compound & functional & remark & n-type Schottky barrier [eV] & p-type Schottky barrier [eV] \\
\hline
AlP(001)/AgZn interface & r²SCAN with HSE06 band edges & this method failed its lab check & 0.91 & 1.35 \\